DFT results

We ran HSE06-D3(BJ)//r2SCAN+rVV10 on MoCl5 adsorbed on a full inhibitor layer of (dimethylamino)trimethylsilane (bound by SiMe3(NMe2) + H* → SiC3H9* + C2H7N; 3.1 per nm²) on OH-terminated monoclinic HfO2(-111) (2.3 terminal and 2.3 bridging OH nm⁻²) (supercell area of 1.31 nm²) (remark: not checked against measurements) and found that its molecular adsorption energy (negative if bound) is -0.54 eV. We ran r2SCAN+rVV10 on the reaction O-H* + MoO2(acac)2 → O-MoO2(acac)* + Hacac (MoO2(acac)2 = bis(acetylacetonato)dioxomolybdenum) on Cu2O(100) surface bearing 5.6 bridging OH groups per nm², representing the native oxide of copper (supercell area of 1.43 nm²) (remark: not checked against measurements; a structure isn't fully relaxed) and found that its reaction energy (from the separated reactants to the adsorbed products) is -1.34 eV and its desorption energy of the gaseous product is 0.52 eV. When Co(CO)3(NO) adsorbed on a full inhibitor layer of aniline (bound by aniline → C6H6N* + ½ H2; 4.5 per nm²), less one molecule per cell, on clean TiN(100) (surface cell area 1.78 nm², p = 10 Pa) is calculated with transition-state theory on optB88-vdW//r2SCAN+rVV10 (remark: not checked against measurements; it binds more strongly between the inhibitors; rates may be too high at low temperature; with estimated vibrations), the log10 of the equilibrium fractional coverage by the intact molecule, ignoring reactions (250 °C) is -7.9. When the reaction [C6H5N]H* + Hf(NMe2)4 → [C6H5N]Hf(NMe2)3* + HNMe2 (Hf(NMe2)4 = tetrakis(dimethylamido)hafnium) at a full inhibitor layer of aniline (bound by aniline → C6H6N* + H*; 1.4 per nm²) on amorphous SiO2 after drying, with exposed, strained Si and a free OH coverage of 1.4 per nm² (supercell area of 1.45 nm²) is calculated with r2SCAN+rVV10 (remark: an unconfirmed saddle; one patch of a glass that a learned potential made; the slab has a lower form), the Bader charge of the reacting H atom at the transition state is 0.41 e and the Bader charge of the reacting Hf atom at the transition state is 2.42 e. When Mo(CO)6 adsorbed on a full inhibitor layer of benzenethiol (bound by PhSH → C6H5S* + ½ H2; 2.0 per nm²), less one molecule per cell, on bare tungsten(110) (supercell area of 1.48 nm²) is calculated with transition-state theory on rev-vdW-DF2//r2SCAN+rVV10 (remark: not checked against measurements; the adsorbed molecule has taken so much charge that it has all but reacted; with estimated vibrations), the Arrhenius activation energy of molecular desorption (250 °C) is 4.87 eV, the log10 of the rate constant of molecular desorption in s⁻¹ (150 °C) is -38.6, the log10 of the rate constant of molecular desorption in s⁻¹ (250 °C) is -27.4 and the log10 of the rate constant of molecular desorption in s⁻¹ (350 °C) is -19.9. When the reaction [C3H3N2]* + Ru(tmm)(CO)3 → [C3H3N2]Ru(tmm)(CO)2* + CO (Ru(tmm)(CO)3 = tricarbonyl(trimethylenemethane)ruthenium) at a full inhibitor layer of imidazole (bound by imidazole → C3H3N2* + ½ H2; 6.1 per nm²) on bare copper(111) (supercell area of 1.48 nm²) is calculated with rev-vdW-DF2//r2SCAN+rVV10 (remark: not checked against measurements; from a constrained structure, not a true saddle), the transition-state energy (relative to the separated reactants) is 2.77 eV and the activation barrier (from the adsorbed state) is 3.16 eV. We ran transition-state theory on HSE06-D3(BJ)//r2SCAN+rVV10 on the reaction Hf(MeCp)2Me(OMe) → Hf(MeCp)2(OMe)* + Me* (Hf(MeCp)2Me(OMe) = methoxo(methyl)bis(methylcyclopentadienyl)hafnium) on amorphous Al2O3 with 7.2 F per nm² (2.22 nm² cell, gas at 10 Pa) (remark: r2SCAN+rVV10 missed its lab check on sticking probabilities; a lower path may exist; a structure isn't fully relaxed; one patch of a glass that a learned potential made; the slab has a lower form; with estimated vibrations) and found that its log10 of the rate constant of the reaction from the adsorbed state in s⁻¹ (250 °C) is -3.7. We ran rev-vdW-DF2//r2SCAN+rVV10 on HfCl4 adsorbed on a full inhibitor layer of butylsilane (bound by SiH3(nBu) → SiC4H10* + H2; 6.3 per nm²), less one molecule per cell, on bare ruthenium(0001) (supercell area of 1.57 nm²) (remark: not checked against measurements; the reference layer relaxed to a lower form) and found that its molecular adsorption energy (negative if bound) is -0.35 eV.